Formula; Symmetry; System; Theory; Remark; Result
molybdenum hemicarbide; #60; Rh solute, rich limits set by the pure elements or spontaneous vacancies, ignoring other compounds; PBEsol on r2SCAN geometries; the same calculation in r2SCAN missed its lab check; "Q (V_Mo mechanism, equilibrium, Mo-rich, from the most stable site) 5.39 eV; C-rich equilibrium activation enthalpy of diffusion via V_Mo, with its most stable site as the zero of energy 5.09 eV"
Mo3Al; Pm-3n; dissolved Bi, rich limits set by the pure elements or spontaneous vacancies, ignoring other compounds; PBEsol on r2SCAN geometries; "the same calculation in r2SCAN missed its lab check; this route is in doubt"; "Q (V_Mo mechanism, equilibrium, Mo-rich, from the most stable site) 7.60 eV; Al-rich equilibrium activation enthalpy of diffusion via V_Mo, with its most stable site as the zero of energy 6.01 eV"
molybdenum monophosphide; #187; Sn solute, rich limits set by the pure elements or spontaneous vacancies, ignoring other compounds; PBEsol on r2SCAN geometries; "the same calculation in r2SCAN missed its lab check; this route is in doubt"; "Q (V_Mo mechanism, equilibrium, Mo-rich, from the most stable site) 9.08 eV; P-rich equilibrium activation enthalpy of diffusion via V_Mo, with its most stable site as the zero of energy 4.51 eV"